At the DFT-PBE level, TaNb3O8 (C2/m) shows a lattice constant a of 9.937 Å, a lattice constant b of 5.830 Å, a lattice constant c of 4.964 Å, a density of 6.787 g/cm³, a mean distance to the nearest neighbour of 2.028 Å and a β of the conventional cell of 90.06 °.
According to revPBE, intermetallic RuCoNi2Al4 (R-3m, rhombohedral) (+0.8% biaxial strain in the (0001) plane) has a density of states within about 0.2 eV of the Fermi level of 0.448 states/eV per atom, a spin polarisation near the Fermi level of 13.10 % and a largest spin moment on one atom of 0.799 μB.